First-principles data

[PBEsol ΔSCF on r²SCAN+rVV10 geometries] amorphous HfO2 with 6.7 OH groups/nm², C atom (bonded to 3 H and Si; one of 3 alike) of intact adsorbed SiMe3(OH), θ = 0.84 nm⁻² (remark: not checked against measurements; one small patch, and a learned potential made the glass): core-level C 1s binding-energy shift (relative to C bonded to 3 H and Si in gaseous SiMe3(OH)) = -1.13 eV
[r²SCAN ΔSCF on r²SCAN+rVV10 geometries] Si(100)-(2×1), with one OH and one H on each dimer, and every OH on the same side of the row, C atom (in C6H18N3Sn; bonded to 3 H and N; one of 6 alike) of the adsorbed product of the step O-H* + Sn(NMe2)4 → O-Sn(NMe2)3* + HNMe2, coverage 0.85 per nm² (remark: not checked against measurements; the surface is metastable, as it has a lower form; the product may have lower forms): C 1s core-level shift relative to C bonded to 3 H and N in gas-phase Sn(NMe2)4 = -0.33 eV, initial-state C 1s CLS (ref.: C bonded to 3 H and N in gas-phase Sn(NMe2)4) = 0.65 eV, ΔE_FS(C 1s) relative to C bonded to 3 H and N in gaseous Sn(NMe2)4 = -0.98 eV